PbSe₃ in #62, neutral vacancy on the lead sublattice, in the lead-rich limit, using a cell of 32 atoms | PBEsol | formation energy E_f: 1.68 eV
GaAl6PAs6 in R3m, neutral As vacancy (site 2 of 6), 42-atom cell, from the pure elements | MS1 (remark: doubtful: it includes the strain energy of another functional's geometry) | formation energy E_f: 4.40 eV